Within PBEsol, germanium (Ge) [Fd3̄m] (in shear on (001) along [110], other stresses relaxed) (remark: not checked against measurements) is found to have an engineering shear strain at peak shear stress of 24.5 %.

Within RPBE, molybdenum (Mo) [Im3̄m] (in shear on (110) along [1-10], other stresses relaxed) (remark: not checked against measurements) is found to have an engineering shear strain at peak shear stress of 15.9 %.